Calculated properties

We ran r2SCAN+D3(BJ) on Sn3GeS2Se6 [P3m1, No. 156] (+1.6% equibiaxial strain in (0001)) and found that its strain component in the direction normal to (0001) is -1.407 %.
We ran DFT (r2SCAN) on Ni2Co2Ru [R-3m, No. 166] (+0.8% equibiaxial strain in (0001)) and found that its strain component in the direction normal to (0001) is -0.489 %.
We ran hybrid DFT (HSE06) on In3Ga4P6As [R3m] (-3% biaxial strain in the (0001) plane) and found that its strain component in the direction normal to (0001) is 1.537 %.
When greenockite (cadmium monosulfide) (+3% equibiaxial strain in (0001)) is calculated with DFT (r2SCAN), the strain component in the direction normal to (0001) is -2.957 %.
We ran DFT (r2SCAN) on Fe2P-type Pd2Ge (+2% equibiaxial strain in (0001)) and found that its strain component in the direction normal to (0001) is -3.462 %.
We ran r2SCAN+D3(BJ) on hexagonal Sb2Te [P-3m1] (+2% biaxial strain in the (0001) plane) and found that its strain component in the direction normal to (0001) is -2.513 %.
We ran r2SCAN+rVV10 on InVSbF6 [P3, No. 143] (+1% equibiaxial strain in (0001)) and found that its strain component in the direction normal to (0001) is -2.195 %.
When ZnMg4O5 [R-3m, No. 166] (+1.6% equibiaxial strain in (0001)) is calculated with DFT (r2SCAN), the strain component in the direction normal to (0001) is -0.698 %.
We ran DFT (r2SCAN) on Zn3CdMgS5 [R3m, No. 160] (+2% equibiaxial strain in (0001)) and found that its strain component in the direction normal to (0001) is -1.336 %.
We ran DFT (r2SCAN) on In4P2AsSb [P3m1, No. 156] (-2% equibiaxial strain in (0001)) and found that its strain component in the direction normal to (0001) is 1.111 %.
We ran DFT (r2SCAN) on ScRbTe2 [P6_3/mmc, No. 194] (+1.6% equibiaxial strain in (0001)) and found that its strain component in the direction normal to (0001) is -1.021 %.
When BiTaNa2O6 [R3, No. 146] (-0.8% equibiaxial strain in (0001)) is calculated with DFT (r2SCAN), the strain component in the direction normal to (0001) is 0.769 %.
We ran DFT (r2SCAN) on kotulskite (palladium monotelluride) [P6_3/mmc, No. 194] (+1% equibiaxial strain in (0001)) and found that its strain component in the direction normal to (0001) is -1.008 %.
We ran DFT (r2SCAN) on Th2NAsO [P3m1] (+1% biaxial strain in the (0001) plane) and found that its strain component in the direction normal to (0001) is -0.762 %.
We ran DFT (r2SCAN) on WTa2SiC4 [P3m1, No. 156] (-0.8% equibiaxial strain in (0001)) and found that its strain component in the direction normal to (0001) is 0.654 %.
We ran DFT (r2SCAN) on Mo2Si3C5 [R3m, No. 160] (+1% equibiaxial strain in (0001)) and found that its strain component in the direction normal to (0001) is -0.553 %.